{"formula": "HfO2(-111) (monoclinic, fluorinated surface, 18.3 F/nm²)", "case": "ligand transfer F* + AlCl2(CH3) → Cl* + AlFCl(CH3), which hands Cl to a top Hf atom (originally bonded to 5 F and 3 O), surface area of 1.31 nm² per cell", "xc": "transition-state theory on RPBE//r2SCAN+rVV10", "remark": "r2SCAN+rVV10 missed its lab check on barriers; a higher saddle may lie on the way; a lower path may exist; other bonds change too; the barrier may be largely the molecule's release from another site; the products lie above the transition state; the starting site has a lower form; the surface is metastable, as it has a lower form; this method's largest rise lies between other states", "log10 of the rate per vacant site in s⁻¹ for barrier crossing from the gas phase, 1 Torr and 150 °C": -24.4, "log10 of the rate per vacant site in s⁻¹ for barrier crossing from the gas phase, 1 Torr and 250 °C": -19.9, "log10 of the rate per vacant site in s⁻¹ for barrier crossing from the gas phase, 1 Torr and 350 °C": -16.7}
{"formula": "β-Si3N4(0001) with 6.0 NH2 and 6.0 NH per nm²", "case": "etch step (*N)2SiF2 + CHF3(g) → (*N)SiF3 + *N(CHF2) (CHF3 breaking the Si-N back bond; once the site has reacted with 1 HF; the site also has a dative bond to *NH2), 1.50 nm² cell", "xc": "transition-state theory on HSE06-D3(BJ)//r2SCAN+rVV10", "remark": "r2SCAN+rVV10 missed its lab check on barriers", "base-10 logarithm of the reaction rate in s⁻¹ per unoccupied site, starting from the gaseous reactant at 1 Torr and 25 °C": -51.9, "base-10 logarithm of the reaction rate in s⁻¹ per unoccupied site, starting from the gaseous reactant at 1 Torr and 250 °C": -29.3, "base-10 logarithm of the reaction rate in s⁻¹ per unoccupied site, starting from the gaseous reactant at 1 Torr and 600 °C": -17.0, "log10 k (k in s⁻¹, reaction from the adsorbed state, 25 °C)": -47.9, "log10 k (k in s⁻¹, reaction from the adsorbed state, 250 °C)": -22.6, "log10 k (k in s⁻¹, reaction from the adsorbed state, 600 °C)": -9.2}
{"formula": "amorphous SiO2 slab carrying 4.1 F atoms per nm² of surface", "case": "etch step (*O)2SiF2 + NF3(g) → (*O)SiF3 + *ONF2 (NF3 breaking the Si-O back bond), Si center, neighbors before reaction F (1.56 Å), F (1.58 Å), O (1.60 Å) and O (1.61 Å), scission of the 1.61 Å bond, 1.45 nm² cell", "xc": "transition-state theory on rev-vdW-DF2//r2SCAN+rVV10", "remark": "r2SCAN+rVV10 missed its lab check on barriers; a lower path may exist; one patch of a glass that a learned potential made; one site of one small amorphous model; the surface is metastable, as it has a lower form", "base-10 logarithm of the reaction rate in s⁻¹ per unoccupied site, starting from the gaseous reactant at 1 Torr and 25 °C": -25.4, "base-10 logarithm of the reaction rate in s⁻¹ per unoccupied site, starting from the gaseous reactant at 1 Torr and 250 °C": -13.4, "base-10 logarithm of the reaction rate in s⁻¹ per unoccupied site, starting from the gaseous reactant at 1 Torr and 600 °C": -6.8, "log10 k (k in s⁻¹, reaction from the adsorbed state, 25 °C)": -18.5, "log10 k (k in s⁻¹, reaction from the adsorbed state, 250 °C)": -5.2, "log10 k (k in s⁻¹, reaction from the adsorbed state, 600 °C)": 1.9}
{"formula": "H-covered Si(110) with one adatom bound to each topmost Si", "case": "etch step (*Si)(*SiH)Si(OH)2 + HF(g) → (*SiH)SiF(OH)2 + *SiH (HF breaking the Si-Si back bond; once the site has reacted with 1 H2O), simulation cell of 1.25 nm²", "xc": "transition-state theory on HSE06-D3(BJ)//r2SCAN+rVV10 with a CCSD(T) cluster correction", "remark": "r2SCAN+rVV10 missed its lab check on barriers", "base-10 logarithm of the reaction rate in s⁻¹ per unoccupied site, starting from the gaseous reactant at 1 Torr and 25 °C": -19.0, "base-10 logarithm of the reaction rate in s⁻¹ per unoccupied site, starting from the gaseous reactant at 1 Torr and 250 °C": -9.5, "base-10 logarithm of the reaction rate in s⁻¹ per unoccupied site, starting from the gaseous reactant at 1 Torr and 600 °C": -4.3, "log10 k (k in s⁻¹, reaction from the adsorbed state, 25 °C)": -16.0, "log10 k (k in s⁻¹, reaction from the adsorbed state, 250 °C)": -3.5, "log10 k (k in s⁻¹, reaction from the adsorbed state, 600 °C)": 3.2}
{"formula": "diamond(100)-(2×1):H, one H per dimer carbon atom", "case": "etch step (*C)2(*CH)CH + HF(g) → (*C)2CHF + *CH2 (HF breaking the C-C dimer bond), simulation cell of 1.01 nm²", "xc": "transition-state theory on RPBE//r2SCAN+rVV10", "remark": "r2SCAN+rVV10 missed its lab check on barriers", "base-10 logarithm of the reaction rate in s⁻¹ per unoccupied site, starting from the gaseous reactant at 1 Torr and 25 °C": -44.0, "base-10 logarithm of the reaction rate in s⁻¹ per unoccupied site, starting from the gaseous reactant at 1 Torr and 250 °C": -23.6, "base-10 logarithm of the reaction rate in s⁻¹ per unoccupied site, starting from the gaseous reactant at 1 Torr and 600 °C": -12.6}
{"formula": "otherwise H-covered 3C-SiC(001)-2×1", "case": "reaction H(g) + Cl* → HCl(g) (abstraction by a radical) at a surface Si atom, a neighbouring Si bears H, 1.52 nm² cell", "xc": "transition-state theory on RPBE//r2SCAN+rVV10", "remark": "r2SCAN+rVV10 missed its lab check on barriers", "log₁₀ of the rate of crossing the barrier from the gas, per free site, in s⁻¹, at p = 1 Torr and T = 1100 °C": 4.6, "log₁₀ of the rate of crossing the barrier from the gas, per free site, in s⁻¹, at p = 1 Torr and T = 1350 °C": 4.8, "log₁₀ of the rate of crossing the barrier from the gas, per free site, in s⁻¹, at p = 1 Torr and T = 1600 °C": 4.9}
{"formula": "Ge(100)(2×1) with two H atoms per dimer (one on each Ge)", "case": "etch step (*Ge)2(*GeH)Ge• + CCl4(g) → (*Ge)2(*GeH)GeCl + CCl3(g) (the dangling bond taking Cl from CCl4), simulation cell of 1.28 nm²", "xc": "transition-state theory on RPBE//r2SCAN+rVV10", "remark": "r2SCAN+rVV10 missed its lab check on barriers; semilocal DFT tends to lower or remove radicals' barriers", "base-10 logarithm of the reaction rate in s⁻¹ per unoccupied site, starting from the gaseous reactant at 1 Torr and 25 °C": -2.0, "base-10 logarithm of the reaction rate in s⁻¹ per unoccupied site, starting from the gaseous reactant at 1 Torr and 250 °C": -0.2, "base-10 logarithm of the reaction rate in s⁻¹ per unoccupied site, starting from the gaseous reactant at 1 Torr and 600 °C": 0.9}
{"formula": "bare InP(110)", "case": "etch step CH3F(g) → CH3 (on 1 P) + F (on 1 In) (CH3F breaking its C-F bond), 1.47 nm² cell", "xc": "transition-state theory on HSE06-D3(BJ)//r2SCAN+rVV10", "remark": "not checked against measurements", "log10 of the rate per vacant site in s⁻¹ for barrier crossing from the gas phase, 1 Torr and 25 °C": -5.2, "log10 of the rate per vacant site in s⁻¹ for barrier crossing from the gas phase, 1 Torr and 250 °C": -2.2, "log10 of the rate per vacant site in s⁻¹ for barrier crossing from the gas phase, 1 Torr and 600 °C": -0.3, "log10 of the surface reaction rate constant in s⁻¹ at 25 °C, from the adsorbed state": -1.8, "log10 of the surface reaction rate constant in s⁻¹ at 250 °C, from the adsorbed state": 3.9, "log10 of the surface reaction rate constant in s⁻¹ at 600 °C, from the adsorbed state": 7.0}
{"formula": "amorphous Si2N2O with 1.7 NH2, 3.4 OH and 3.4 NH per nm²", "case": "etch step (*NH)2(*O)Si(OH) + HCl(g) → (*NH)2(*O)SiCl + H2O(g) (HCl replacing OH), at the Si that starts bonded to O at 1.62, O at 1.66, N at 1.70 and N at 1.73 Å, whose 1.62 Å bond breaks, 1.18 nm² cell", "xc": "transition-state theory on r2SCAN+rVV10", "remark": "this method missed its lab check on barriers; its edge-sharing tetrahedra may be unusually reactive; one patch of a glass that a learned potential made; one site of one small amorphous model; the surface is metastable, as it has a lower form", "base-10 logarithm of the reaction rate in s⁻¹ per unoccupied site, starting from the gaseous reactant at 1 Torr and 250 °C": -6.6, "base-10 logarithm of the reaction rate in s⁻¹ per unoccupied site, starting from the gaseous reactant at 1 Torr and 600 °C": -2.8}
{"formula": "hydroxylated hexagonal La2O3(0001) (10.0 OH nm⁻²)", "case": "reaction O-La(C5H5)2* + H2O → O-La(C5H5)(OH)* + CpH (co-reactant's ligand exchange; following O-H* + LaCp3 → O-La(C5H5)2* + CpH; the grafted La is bonded to one O and two OH of the surface), A = 1.20 nm² per surface cell", "xc": "transition-state theory on HSE06-D3(BJ)//r2SCAN+rVV10", "remark": "r2SCAN+rVV10 missed its lab check on barriers; the barrier may be largely the molecule's release from another site; the products lie above the transition state; the reference surface relaxed to a lower form; the surface rearranged as it relaxed", "log₁₀ of the rate of crossing the barrier from the gas, per free site, in s⁻¹, at p = 1 Torr and T = 200 °C": 2.6, "log₁₀ of the rate of crossing the barrier from the gas, per free site, in s⁻¹, at p = 1 Torr and T = 300 °C": 2.6, "log₁₀ of the rate of crossing the barrier from the gas, per free site, in s⁻¹, at p = 1 Torr and T = 400 °C": 2.6, "log10 of the surface reaction rate constant in s⁻¹, starting from the adsorbed state, at 100 °C": 2.2, "log10 of the surface reaction rate constant in s⁻¹, starting from the adsorbed state, at 200 °C": 4.6, "log10 of the surface reaction rate constant in s⁻¹, starting from the adsorbed state, at 300 °C": 6.2}
{"formula": "(111)B-oriented InAs with a clean 2×2 surface", "case": "reaction Ga(CH3)3(g) → Ga(CH3)2* + CH3* (dissociative adsorption) at two atoms of one trimer (bare As and bare As), A = 1.92 nm² per surface cell", "xc": "transition-state theory on rev-vdW-DF2//r2SCAN+rVV10", "remark": "r2SCAN+rVV10 missed its lab check on barriers", "log₁₀ of the rate of crossing the barrier from the gas, per free site, in s⁻¹, at p = 1 Torr and T = 400 °C": -7.3, "log₁₀ of the rate of crossing the barrier from the gas, per free site, in s⁻¹, at p = 1 Torr and T = 550 °C": -5.9, "log₁₀ of the rate of crossing the barrier from the gas, per free site, in s⁻¹, at p = 1 Torr and T = 700 °C": -4.8, "log10 of the surface reaction rate constant in s⁻¹, starting from the adsorbed state, at 400 °C": 1.3, "log10 of the surface reaction rate constant in s⁻¹, starting from the adsorbed state, at 550 °C": 3.3, "log10 of the surface reaction rate constant in s⁻¹, starting from the adsorbed state, at 700 °C": 4.7}
{"formula": "HfF4(100) surface", "case": "ligand transfer F* + SiBr4 → Br* + SiFBr3, which hands Br to a top Hf atom (originally bonded to 6 F), surface area of 1.52 nm² per cell", "xc": "transition-state theory on RPBE//r2SCAN+rVV10", "remark": "r2SCAN+rVV10 missed its lab check on barriers", "log10 of the rate per vacant site in s⁻¹ for barrier crossing from the gas phase, 1 Torr and 150 °C": -23.4, "log10 of the rate per vacant site in s⁻¹ for barrier crossing from the gas phase, 1 Torr and 250 °C": -19.0, "log10 of the rate per vacant site in s⁻¹ for barrier crossing from the gas phase, 1 Torr and 350 °C": -16.0}